{"compound": "PdNi3", "space_group": "P63/mmc, hexagonal", "method": "SevenNet-l3i5 (machine-learned potential)", "bulk elastic modulus [GPa]": 190}